Calculated properties

Task: estimate the r2SCAN+rVV10 result for tetragonal BaSnF4.
Answer: net moment 0.00 μB/atom

Q: What does phonons alone in PBEsol, at 300 K give for MgNi3Be2 intermetallic (space group P4/mmm)?
A: The mean free path of electrons at 300 K is 23.5 nm.